Computed values

With DFT (r2SCAN), we obtain for F diffusing interstitially in body-centered cubic tantalum (path: the lowest for long-range travel) a migration barrier of 0.49 eV.